Computed values

hexagonal boron nitride, H_i-V_B associate, at the experimental lattice parameters, charge state -2 / DFT-r2SCAN (remark: such values missed their lab check, which had only other elements) / initial-state B 1s binding-energy shift from the perfect crystal (one atom 2.3 Å from the defect's centre, the lower in value of 2 sorts there) -2.04 eV / initial-state B 1s binding-energy shift from the perfect crystal (one atom 2.3 Å from the defect's centre, the higher in value of 2 sorts there) -1.84 eV / initial-state B 1s binding-energy shift from the perfect crystal (one atom 2.4 Å from the defect's centre) -2.62 eV / initial-state B 1s binding-energy shift from the perfect crystal (one atom 2.6 Å from the defect's centre) -2.59 eV / initial-state B 1s binding-energy shift from the perfect crystal (one atom 2.7 Å from the defect's centre) -1.59 eV / initial-state B 1s binding-energy shift from the perfect crystal (one atom 2.8 Å from the defect's centre) -1.67 eV